DFT results

gaseous Nb(C5H15N2Si)(NtBu)(NMe2)2 (C5H15N2Si has SMILES CN(C)[N-][Si](C)(C)C), from the crystal with space group P21/c, 8 formula units per primitive cell, hypothetical packing copied from the Ta analogue by rev-vdW-DF2 -> dipole moment 2.27 D, mean Nb-N bond length 2.057 Å